DFT results

Task: estimate the r2SCAN molecular dynamics result for the O PKA in InGaZnO₄ (layered, Ga/Zn-ordered structure, axes b < a < c, bonded to 3 In and 1 Zn, 182-atom cell at 0 K, kicked about 3° off [010], 43° from pointing at a bonded neighbour, on a line that passes 0.2 Å from the O atom 3.3 Å ahead, one trajectory after a recoil of 14.3 eV) (remark: may be off, as a trajectory didn't conserve energy well).
Answer: instantaneous KE of the primary recoil (t = 28.71 fs) 3.52 eV, instantaneous KE of the primary recoil (t = 42.85 fs) 0.38 eV, instantaneous KE of the primary recoil (t = 62.14 fs) 0.20 eV, instantaneous KE of the primary recoil (t = 92.6 fs) 0.26 eV, instantaneous KE of the primary recoil (t = 142.03 fs) 0.32 eV and instantaneous KE of the primary recoil (t = 208.13 fs) 0.05 eV

Task: estimate the r2SCAN molecular dynamics result for the Si PKA in Si₃N₄ (β-Si₃N₄ structure, PKA coordinated by 4 N, 182-atom supercell, 0 K, recoil direction ~3° from [0001] and 31° from the direction to a bonded neighbor, impact parameter 0.1 Å with the Si atom 2.9 Å ahead, single trajectory at a PKA energy of 106 eV).
Answer: instantaneous KE of the primary recoil (t = 36.84 fs) 0.81 eV, instantaneous KE of the primary recoil (t = 55.32 fs) 0.42 eV, instantaneous KE of the primary recoil (t = 83.38 fs) 0.23 eV, instantaneous KE of the primary recoil (t = 123.72 fs) 0.48 eV, instantaneous KE of the primary recoil (t = 183.8 fs) 0.31 eV and instantaneous KE of the primary recoil (t = 276.33 fs) 0.22 eV

Q: What does r2SCAN molecular dynamics give for a recoiling O atom in HfO2 (monoclinic baddeleyite structure, axes a < b < c, β = 99°, bonded to 3 Hf, 192-atom cell at 0 K, kicked about 3° off [100], 34° from pointing at a bonded neighbour, on a line that passes 1.1 Å from the O atom 2.8 Å ahead, one trajectory after a recoil of 27.1 eV)?
A: The instantaneous KE of the primary recoil (t = 2.49 fs) is 24.97 eV, the instantaneous KE of the primary recoil (t = 3.74 fs) is 21.99 eV, the instantaneous KE of the primary recoil (t = 5.69 fs) is 16.45 eV, the instantaneous KE of the primary recoil (t = 8.66 fs) is 15.48 eV, the instantaneous KE of the primary recoil (t = 12.74 fs) is 15.21 eV and the instantaneous KE of the primary recoil (t = 18.56 fs) is 13.14 eV.